Computed values

Rb2CoI4 (P21/m) / DD-RSH-CAM / computed largest spacing between adjacent energy levels near the Fermi level: 5.405 eV / computed energy gap between occupied and unoccupied states: 5.405 eV / largest atomic spin magnetic moment: 2.780 μB
K4Li2AlGaP4 (I222) / HSE06 hybrid DFT / computed band gap Eg: 2.54 eV
hexagonal YbB2 (ytterbium diboride) (#191), neutral ytterbium monovacancy, 54-atom cell / DFT (PBEsol) (remark: doubtful: the average over energy may be far from the value at the Fermi level itself, and can even change the other way) / average DOS within approximately ±0.4 eV of the Fermi level: 2.845 states/eV per atom
SrAu2SnS4 (I222), (100) surface, 12.9 Å film / r2SCAN meta-GGA / surface energy σ: 0.40 J/m^2
Ag2MnGeTe4 (I-42m), neutral Te-on-Mn antisite, 32-atom cell / PBEsol+DMFT / largest long-lived d-shell local moment in the paramagnetic state: 4.166 μB / max. d-shell μ_inst: 4.231 μB
tetragonal Au1 Ir2 Si2 (#139), substitutional antimony impurity at the silicon site, 1 in 18 / r2SCAN meta-GGA / a: 3.696 Å / c-axis length: 11.38 Å / mean dopant-site bond length (CN = 8): 2.605 Å / relative variation of the volume per atom: 1.519 %
Mn2Fe3Ge3 (R-3m) / DFT-LDA (remark: doubtful: it includes the strain energy of another functional's geometry) / formation energy: -0.11 eV atom⁻¹
trigonal F1 Ir1 S1 (#156), 2D form, 4 layers / EV93 (remark: doubtful: the gap is so narrow that the bands may be crossed or inverted) / computed direct band gap: 0.480 eV